DFT results

Formula	System	Theory	Remark	Solute segregation energy, referenced to a substitutional site in bulk Cu (negative values favour segregation) [eV]
zirconium at the [1-10] tilt Σ11 (113) symmetric coincidence-site-lattice grain boundary in FCC Cu	substituting on the most open Cu site, one solute atom per 0.85 nm²	DFT (r2SCAN)	this method missed its lab check	-0.45